Simulation summary

1. interstitially B-doped Σ3 (111)[1-10] symmetric tilt GB in bcc W, one B atom per 0.17 nm² of boundary, pulled along its normal at 0 K with the lateral lattice held, 30-site bicrystal 4.5 Å across at its narrowest with boundaries 14 Å apart, strain counted from the clean bicrystal's length: r2SCAN distance between the B-W neighbours that the load stretches most (at the highest stress) 2.88 Å, radius of the largest void, to the nearest nucleus (at the highest stress) 2.2 Å, largest lateral slip between neighbouring atoms (at the highest stress) 0.6 Å
2. layered hexagonal AlN doped with 8.33 cat% Lu, held flat, clamped to the wurtzite phase's (0001) plane at -3% biaxial strain, one quasi-random Al44Lu4N48 cell: r2SCAN+rVV10 (remark: not checked against measurements) a 3.062 Å, c-axis lattice parameter 4.701 Å
3. alpha-quartz SiO2 in P3221, trigonal, Pt_i defect, with the pure elements as reservoirs: rev-vdW-DF2 with HSE06 band edges (remark: a lower state may be missing; not checked against measurements) formation energy for EF in the middle of the band gap 4.67 eV, stable charge state q at midgap EF 0.00 e
4. InGaZnO4 (R3m) with Sb on 4% of the Ga sites (4.9×10²⁰ cm⁻³), crystal with Ga and Zn in separate layers, periodic array of neutral dopants, at the undoped r2SCAN lattice, no spin-orbit coupling: r2SCAN (remark: not checked against measurements; the conduction band edge is ill-defined) dopant-induced shift of the lowest CBM sublevel -0.449 eV, unfolding weight of the lowest-energy CBM sublevel 61 %, doping-induced energy shift of the second level from the bottom of the split CB edge manifold 0.510 eV, fraction of conduction-band-edge spectral weight in the second lowest of the split levels 39 %